{"formula": "Na₂SrP₄O₁₂", "sg": "P4/nbm, tetragonal", "xc": "DFT-r2SCAN", "electrons per atom (filled shells, P 3p)": 1.1, "band centre from the valence band top (filled shells, P 3p) [eV]": -5.38, "electrons per atom (filled shells, O 2p)": 5.0, "band centre from the valence band top (filled shells, O 2p) [eV]": -2.55}